Formula  System  Functional  Remark  Result
thermal ALD of TiAl on Al-terminated γ-TiAl(110) from Ti(N(CH3)2)2Cl2, then Al(N(CH3)2)3, then H2  doses: 10 Pa for 2 s then 100 Pa for 10 s then 100 Pa for 10 s, with 5 s purges  a mean-field microkinetic model on RPBE//rev-vdW-DF2 (worse than guessing on published processes)  this model missed its lab check; growth from the precursor alone may be false; the model has no sink for the precursor's carbon, so any that stays limits growth; saturation is unsure, as dense layers rebuild the surface; no growth of TiAl, with solid TiC favoured; that may be false, as this functional puts deposition too far uphill; not yet steady  net Al gain per ALD cycle at a substrate temperature of 400 °C 0.00 atoms/nm²; net Ti gain per ALD cycle at a substrate temperature of 400 °C 0.00 atoms/nm²
thermal ALD of CoAl on Al/Co-terminated CoAl(110) from Co(iPr-amd)2, then Al(CH3)3, then H2  doses: 10 Pa for 2 s then 100 Pa for 10 s then 100 Pa for 10 s, with 5 s purges, iPr-amd: N,N'-diisopropylacetamidinate  a mean-field microkinetic model on RPBE//rev-vdW-DF2 (worse than guessing on published processes)  this model missed its lab check; the precursor already loosens a ligand as it lands; the model has no sink for the precursor's carbon, so any that stays limits growth; the precursor may be bound too weakly, as this method favours another spin; no growth of CoAl, with solid C favoured; that may be false, as this functional puts deposition too far uphill  net Al gain per ALD cycle at a substrate temperature of 100 °C 0.00 atoms/nm²; net Co gain per ALD cycle at a substrate temperature of 100 °C 0.00 atoms/nm²
thermal ALD of CuAl2 on Al-terminated θ-CuAl2(001) from Cu(acac)2, then AlCl3, then H2  doses: 10 Pa for 2 s then 100 Pa for 10 s then 100 Pa for 10 s, with 5 s purges, acac: acetylacetonate  a mean-field microkinetic model on RPBE//rev-vdW-DF2 (worse than guessing on published processes)  this model missed its lab check; the precursor already loosens a ligand as it lands; the model has no sink for the precursor's carbon, so any that stays limits growth; saturation is unsure, as dense layers rebuild the surface; no growth of CuAl2; that may be false, as this functional puts deposition too far uphill  net Al gain per ALD cycle at a substrate temperature of 400 °C -0.066 atoms/nm²; net Cu gain per ALD cycle at a substrate temperature of 400 °C -0.031 atoms/nm²
thermal ALD of Al3Ti on Al-terminated Al3Ti(110) from Ti(N(CH3)2)2Cl2, then AlCl3, then H2  doses: 10 Pa for 2 s then 100 Pa for 10 s then 100 Pa for 10 s, with 5 s purges  a mean-field microkinetic model on optB88-vdW//rev-vdW-DF2 (worse than guessing on published processes)  this model missed its lab check; growth from the precursor alone may be false; the model has no sink for the precursor's carbon, so any that stays limits growth; saturation is unsure, as dense layers rebuild the surface; no growth of Al3Ti; that may be false, as this functional puts deposition too far uphill  net Al gain per ALD cycle at a substrate temperature of 100 °C 0.00 atoms/nm²; net Ti gain per ALD cycle at a substrate temperature of 100 °C 0.00 atoms/nm²
thermal ALD of RuAl on Al-terminated RuAl(100) from Ru(C6H6)(chd), then Al(N(CH3)2)3, then H2  doses: 10 Pa for 2 s then 100 Pa for 10 s then 100 Pa for 10 s, with 5 s purges, chd: 1,3-cyclohexadiene  a mean-field microkinetic model on rev-vdW-DF2 (worse than guessing on published processes)  this model missed its lab check; growth from the precursor alone may be false; the model has no sink for the precursor's carbon, so any that stays limits growth; some by-products' volatility is assumed; the cycles deposit an excess of the co-reactant's metal, with solid C favoured; the co-reactant alone keeps depositing its own metal  net Al gain per ALD cycle at a substrate temperature of 300 °C 62 atoms/nm²; net Ru gain per ALD cycle at a substrate temperature of 300 °C 0.0074 atoms/nm²
IrAl growth by thermal ALD from iridium acetylacetonate, Ir(acac)3, and then Al(CH3)3 on IrAl(110) with Al/Ir termination  doses: 10 Pa for 2 s then 100 Pa for 10 s, with 5 s purges, acac: acetylacetonate  a mean-field microkinetic model on r2SCAN+rVV10//rev-vdW-DF2 (worse than guessing on published processes)  this model missed its lab check; the model has no sink for the precursor's carbon, so any that stays limits growth; no growth of IrAl, with solid C favoured; that may be false, as this functional puts deposition too far uphill  net Al gain per ALD cycle at a substrate temperature of 100 °C 0.00 atoms/nm²; net Ir gain per ALD cycle at a substrate temperature of 100 °C 0.00 atoms/nm²; net Al gain per ALD cycle at a substrate temperature of 200 °C 0.00 atoms/nm²; net Ir gain per ALD cycle at a substrate temperature of 200 °C 0.00 atoms/nm²
thermally activated atomic layer deposition of Al3Ta on the Al termination of Al3Ta(110) by successive exposures to Ta[N(CH3)2]5, Al(CH3)2Cl and then H2  doses: 10 Pa for 2 s then 100 Pa for 10 s then 100 Pa for 10 s, with 5 s purges  a mean-field microkinetic model on r2SCAN+rVV10//rev-vdW-DF2 (worse than guessing on published processes)  this model missed its lab check; the model has no sink for the precursor's carbon, so any that stays limits growth; saturation is unsure, as dense layers rebuild the surface; the cycles deposit an excess of the co-reactant's metal, with solid C favoured; the co-reactant alone keeps depositing its own metal  net Al gain per ALD cycle at a substrate temperature of 300 °C 1.0 atoms/nm²; net Ta gain per ALD cycle at a substrate temperature of 300 °C 0.00 atoms/nm²; net Al gain per ALD cycle at a substrate temperature of 400 °C 110 atoms/nm²; net Ta gain per ALD cycle at a substrate temperature of 400 °C 0.00 atoms/nm²
thermal ALD of Al3Sc on Al/Sc-terminated Al3Sc(111) from ScCp2Cl, then AlCl3, then H2  doses: 10 Pa for 2 s then 100 Pa for 10 s then 100 Pa for 10 s, with 5 s purges  a mean-field microkinetic model on rev-vdW-DF2 (worse than guessing on published processes)  this model missed its lab check; the model has no sink for the precursor's carbon, so any that stays limits growth; no growth of Al3Sc, with solid C favoured; that may be false, as this functional puts deposition too far uphill; not yet steady  net Al gain per ALD cycle at a substrate temperature of 200 °C -0.0078 atoms/nm²; net Sc gain per ALD cycle at a substrate temperature of 200 °C 0.00 atoms/nm²
thermal ALD of RhAl on Al/Rh-terminated RhAl(110) using RhF6 and then AlH(CH3)2  doses: 10 Pa for 2 s then 100 Pa for 10 s, with 5 s purges  a mean-field microkinetic model on r2SCAN+rVV10//rev-vdW-DF2 (worse than guessing on published processes)  this model missed its lab check; saturation is unsure, as dense layers rebuild the surface; self-limited growth, off the film's composition, with solid C favoured; the outcome rests on a by-product's vapour pressure, which is very unsure  net Al gain per ALD cycle at a substrate temperature of 200 °C 0.0062 atoms/nm²; net Rh gain per ALD cycle at a substrate temperature of 200 °C 4.1 atoms/nm²
thermal ALD of NiAl on Al/Ni-terminated NiAl(110) from Ni(CH2CHCH2)2, then Al(CH3)3  doses: 10 Pa for 2 s then 100 Pa for 10 s, with 5 s purges  a mean-field microkinetic model on RPBE//rev-vdW-DF2 (worse than guessing on published processes)  this model missed its lab check; growth from the precursor alone may be false; the model has no sink for the precursor's carbon, so any that stays limits growth; no growth of NiAl, with solid C favoured; that may be false, as this functional puts deposition too far uphill  net Al gain per ALD cycle at a substrate temperature of 200 °C 0.00 atoms/nm²; net Ni gain per ALD cycle at a substrate temperature of 200 °C 0.00 atoms/nm²